Simulation summary

clean Pd(111) surface after uptake of 3.8 O atoms/nm², reaction O(g) → O(surface), 0.79 nm² supercell; r2SCAN+rVV10 (remark: this method missed its lab check; its electronic state is in doubt; r2SCAN+rVV10's magnetism here may be an artefact); mean ΔE_rxn from zero up to this coverage: -4.22 eV
bare GaN(000-1)-2×2 surface with Ga adatoms, reaction NH2N(CH3)2(g) → NH2* + N(CH3)2* (dissociative adsorption; NH2 goes to the N rest atom and N(CH3)2 to the Ga adatom) at an adatom and the nearest rest atom (bare Ga and bare N), 1.05 nm² supercell; transition-state theory on rev-vdW-DF2//r2SCAN+rVV10 (remark: r2SCAN+rVV10 missed its lab check on barriers); log10 r (r in s⁻¹ per free site), from the gas phase at 1 Torr and 700 °C: 2.6; log10 r (r in s⁻¹ per free site), from the gas phase at 1 Torr and 900 °C: 2.4; log10 r (r in s⁻¹ per free site), from the gas phase at 1 Torr and 1100 °C: 2.3; log10 k_ads→TS (k in s⁻¹) at 700 °C: 6.0; log10 k_ads→TS (k in s⁻¹) at 900 °C: 7.1; log10 k_ads→TS (k in s⁻¹) at 1100 °C: 8.0
α-cristobalite SiO2(101) with a single-silanol density of 4.9 nm⁻², band of the Si-O stretch of OH bonded to Si (mixed with the motion of the slab's own bonds; 3 modes per cell) at the reacting site before the step Hf-O-H* + ZnEt2 → Hf-O-ZnEt* + C2H6 (earlier: HfCl4 binds at O-H and loses Cl as HCl, then H2O replaces the grafted group's Cl with OH, releasing HCl (three times)), 1.6 nm² surface cell; r2SCAN+rVV10 (remark: such values missed their lab check in r2SCAN+rVV10); harmonic wave number of the lowest-energy mode in the band: 934 cm^-1; highest harmonic frequency in the band: 961 cm^-1
In-Ga-Zn oxide (amorphous, 3:2:1 metal atomic ratio), O atom (neighbours Ga at 1.84 Å (which has 4 O), Ga at 1.92 Å (5 O), In at 2.08 Å (6 O)), no defects, quench #3; HSE06 ΔSCF on r2SCAN geometries (remark: not checked against measurements; a learned potential made the glass); O 1s core-level shift (CLS) from the mean O binding energy in the pristine film: -0.28 eV
aqueous cleavage of the Ge-O bond of Ge(GeH3)2(OH)-OGeH3 (a cluster model of germanium's native oxide) by water, model with 3 extra explicit waters, reacting directly in pure water without forming an adduct; PBE0-D3(BJ)/SMD//B3LYP-D4 (remark: this method missed its lab check; the change with temperature is unreliable); log10 of the pseudo-first-order Eyring rate constant per bond in s⁻¹ at 80 °C in pure water: -2.1; log10 of the pseudo-first-order Eyring rate constant per bond in s⁻¹ at 160 °C in pure water: -1.1
In-Ga-Zn oxide (amorphous, 5:1:6 metal atomic ratio), O atom (bonded to 2 Ga and 1 Zn; 2.73 Å from the defect) at interstitial H (charge -1; as a hydroxyl; nearest metals Ga at 2.4 Å, In at 2.5 Å, Ga at 2.5 Å, Zn at 2.6 Å and Zn at 2.6 Å); HSE06 on r2SCAN geometries (remark: such values missed their lab check; a learned potential made the glass; it may ionize in a larger cell; metals trap two of the electrons, and in HSE06 such forms are almost never as stable as charge +1; includes a lasting rearrangement of the glass); nuclear quadrupole coupling constant C_Q of ¹⁷O: 5.36 MHz
oxygen vacancy near the SiO2/Si(111) interface, distance to interface 2 = 2.2 Å, in a-SiO2, Si coordination number 2; HISS (remark: one site in one model; one charge is only metastable; its rebonding leaves an atom further out short of a bond; the same calculation in HSE06 missed its lab check); defect level (+2/0) above EV of silicon: -0.17 eV
hydroxyl-covered (0001) face of alpha-Al2O3 with 15.3 bridged OH groups/nm², band of the bend of OH bonded to two Al (the 2nd highest in wavenumber of 4 such; one mode per cell) at the reacting site after the step O-SiMe3* + AlMe3 → O-AlMe2* + SiMe4 (earlier: SiMe3(NMe2) binds at O-H and loses NMe2 as HNMe2), 1.4 nm² surface cell; r2SCAN+rVV10 (remark: such values missed their lab check in r2SCAN+rVV10; the product may have lower forms); harmonic frequency: 886 cm^-1
the reaction Ir(Me-amd)(CO)2* → Ir(Me-amd)(CO)* + CO* on Ir(111) precovered with 1.9 Me-amd per nm², 1.61 nm² cell, Me-amd: N,N'-dimethylacetamidinate; harmonic transition-state theory on RPBE//rev-vdW-DF2 (remark: may be too fast, as any rise to the separated fragments isn't counted); log10 of the reactive sticking coefficient at 300 °C, neglecting site blocking by the layer: -14.5
the third intermediate in the aqueous cleavage of the Si-N bond of Si(NHSiH3)(NH2)2-NH2 (a cluster model of silicon nitride) by OH⁻ with N(CH3)4⁺, 3 further explicit waters, etchant at 1 mol/L, its parts already together, associative path; at this point: adduct; B3LYP-D4/C-PCM; Si–N distance to the leaving group: 2.057 Å; Si–O bond distance (new bond): 1.757 Å; angle of the new bond relative to the bond to the leaving group: 177 degrees
amorphous In-Ga-Zn oxide (In:Ga:Zn = 1:4:1), O atom (neighbours Ga at 1.87 Å (which has 4 O), Ga at 1.94 Å (4 O), Ga at 2.07 Å (5 O), In at 2.43 Å (6 O); 3.42 Å from the defect) at an O vacancy holding one H (charge +1; as H on metal; the missing O was bonded to 1 In, 1 Ga and 2 Zn; nearest metals Zn at 1.9 Å, Zn at 1.9 Å, In at 2.2 Å, Ga at 2.5 Å and Ga at 3.6 Å); LAK on r2SCAN geometries (remark: such values missed their lab check; a learned potential made the glass); nuclear quadrupole coupling constant C_Q of ¹⁷O: 2.28 MHz; asymmetry parameter η of the electric field gradient tensor: 0.70
reaction Ru(EtCp)* → Ru* + (EtCp)* on Al/Ru-terminated RuAl(110); harmonic transition-state theory on optB88-vdW//rev-vdW-DF2 (remark: the same calculation in rev-vdW-DF2 missed its lab check on barriers; DFT didn't follow the whole path); log10 of the forward rate coefficient in s⁻¹ at 200 °C: -7.0; log10 of the forward rate coefficient in s⁻¹ at 300 °C: -3.4; log10 of the forward rate coefficient in s⁻¹ at 400 °C: -0.9; 300 °C reverse rate constant per site at unit coverages, log10(k/s⁻¹): 6.2
MFM capacitor at 0 V (ferroelectric: Pca21 ZrO2 (111), both electrodes: Ag (111)), 6 cation planes thick, fcc Ag strained to fit the film, abrupt single-domain model, polarization counted from cubic fluorite, at the interface that the polarization points away from; r2SCAN+rVV10 (remark: not checked against measurements; the electrode is strained by up to 6.2%); surface density of contacts between the film's O and the electrode's Ag: 6.6 per nm²; shortest distance from a film oxygen atom to an electrode silver atom: 2.25 Å; interatomic distance averaged over O(film)···Ag(electrode) contacts: 2.38 Å; surface density of contacts between the film's Zr and the electrode's Ag: 21.9 per nm²; shortest distance from a film zirconium atom to an electrode silver atom: 3.35 Å; interatomic distance averaged over Zr(film)···Ag(electrode) contacts: 3.65 Å
C (Fd-3m), point defect C_i, total spin moment of 0 μB in the 0 charge state and 1 μB in the -1 charge state; DD-r2SCAN (remark: the spin is unsure; may be a broken-symmetry spin state; such values missed their lab check); reorganisation energy λ for q = 0, starting at the q = -1 equilibrium geometry: 0.06 eV; Huang-Rhys parameter for charge state 0, from the relaxed geometry of charge state -1: 0.66; ħω_eff, charge state q = 0, along the 0/-1 configuration coordinate: 96 meV; reorganisation energy λ for q = -1, starting at the q = 0 equilibrium geometry: 0.06 eV; Huang-Rhys parameter for charge state -1, from the relaxed geometry of charge state 0: 0.65; ħω_eff, charge state q = -1, along the 0/-1 configuration coordinate: 95 meV
non-crystalline Ga-Zn oxide of metal composition Ga:Zn = 2:1, O atom (bonded to 3 Ga; 2.79 Å from the defect) at an O vacancy (charge +2; the missing O was bonded to 2 Ga and 1 Zn; nearest metals Ga at 1.9 Å, Ga at 2.2 Å, Zn at 2.5 Å, Ga at 3.4 Å and Ga at 3.5 Å); LAK on r2SCAN geometries (remark: such values missed their lab check; a learned potential made the glass); nuclear quadrupole coupling constant C_Q of ¹⁷O: 4.01 MHz
HBr adsorbed on amorphous Si3N4 with 4.3 F and 4.3 NH per nm², coverage 0.86 per nm², reacted: split into Br (unbound) and H (on N), 1 Br-H bond opened; r2SCAN+rVV10 (remark: not checked against measurements; one small patch, and a learned potential made the glass; the surface is metastable, as it has a lower form; other products may be lower); reactive adsorption energy relative to the gas-phase molecule (negative = exothermic): -0.61 eV
gaseous YCl3(AsH3), name: (arsine)trichloroyttrium; binary-encounter-Bethe (BEB) theory on G0W0 levels//ωB97X-D3(BJ) (remark: not checked against measurements); total electron ionization (EI) cross-section maximum: 20.0 Å²; electron energy at the ionization cross section maximum: 65 eV
free-standing Hf0.5Zr0.5O2 slab (parent phase: polar orthorhombic Pca21, orientation: (101), cation layers: 8), polar c axis, layer-by-layer Hf/Zr ordering, OH⁻ and H⁺ adsorbed on the positive and negative faces respectively, each at 2 per 37 Å²; LDA on r2SCAN+rVV10 geometries (remark: not checked against measurements; includes the effect of the field from its faces' net charge; the bare film is only metastable; it may have no barrier to the lower form; only metastable); total-energy change per pair of compensating surface charges, relative to the bare film, with H2O consumed (negative if favored): -2.087 eV
non-crystalline Ga-Zn oxide of metal composition Ga:Zn = 1:5, O atom (neighbours Ga at 1.81 Å (which has 4 O), Ga at 1.86 Å (3 O), Zn at 1.98 Å (4 O); 3.56 Å from the defect) at an O vacancy holding one H (charge 0; as H on metal; the missing O was bonded to 1 Ga and 3 Zn; nearest metals Zn at 1.6 Å, Ga at 1.9 Å, Zn at 2.3 Å, Zn at 2.3 Å and Ga at 3.2 Å); r2SCAN meta-GGA (remark: not checked against measurements; a learned potential made the glass; it may ionize in a larger cell; this form is never the stable one in HSE06); ¹⁷O isotropic hfcc: -65.7 MHz; smallest-magnitude principal component of the oxygen-17 hyperfine interaction: -55.9 MHz; ¹⁷O HFC tensor principal value of intermediate magnitude: -56.4 MHz; largest-magnitude ¹⁷O A-tensor principal component: -84.9 MHz
Ge in place of one Si atom in the top plane of the Si-terminated C49-TiSi2(021) surface, axes a < c < b; r2SCAN+rVV10 on rescaled rev-vdW-DF2 geometries (remark: the same calculation in rev-vdW-DF2 missed its lab check on pure metals; the real surface would probably be partly covered by its own adatoms); substitution energy of Ge for Si relative to bulk Ge and bulk Si: -0.26 eV; E_segr from a like site at 5.4 Å depth to this site (negative if exothermic): -0.52 eV
fluorine-terminated m-HfO2(001) with a bridging F density of 7.6 nm⁻², surface O atom (bonded to 2 Hf, and to O of the adsorbate; level with the adsorbate-free surface's top heavy atom) beside adsorbed atomic O, adsorption density 0.95 nm⁻²; PBEsol ΔSCF on r2SCAN+rVV10 geometries (remark: its lab check passed, but had no case like this; one of several forms of this termination; the surface is metastable, as it has a lower form; less sure, as electrons probably drifted into a level that the hole pulls down); O 1s binding energy (referenced to the vacuum level of the adsorbate-free surface, calibrated to one measured line): 538.37 eV; O 1s relative binding energy (substrate line set to zero): 1.86 eV
a bilayer of H-MoSeTe (Se-Mo-Te from the bottom) on H-MoSeTe (Te-Mo-Se from the bottom) sliding from AbA BcB to AbA CaC stacking, sites lettered from the bottom, anions in capitals; DFT-LDA (remark: not checked against measurements); monolayer 2D elastic constant C11: 110.0 N/m; monolayer 2D elastic constant C12: 22.2 N/m
zincblende GaP, N_P-V_P pair, charge 0, spin 1/2, about C1 symmetry, nucleus: P with 4 Ga at 2.34 to 2.44 Å, 2.44 Å from the atom with the most spin; PBEsol on HSE06 geometries (remark: this charge is never the stable one; the isotropic part lacks core polarization; in a test radical the isotropic part was over 25% off the all-electron value); isotropic ³¹P hyperfine coupling constant: 146 MHz; ³¹P anisotropic hyperfine coupling constant b (A∥ = a + 2b): 18.6 MHz
Ga at the symmetric Σ17 [001] tilt grain boundary with (530) boundary plane in bcc Mo, A = 0.87 nm² per solute; r2SCAN meta-GGA (remark: this method missed its lab check); lowest segregation energy, referenced to a substitutional site in bulk Mo (negative values favour segregation): -0.47 eV